Calculated properties

When Ga7N3P3As (space group Imm2) is calculated with PET-OMAD-S (machine-learned potential), the K_0 is 107 GPa. We ran GGA-PBEsol on NiCo2Fe9 (space group P4/mmm, no. 123) and found that its magnetization M is 2.2 Bohr magnetons per atom.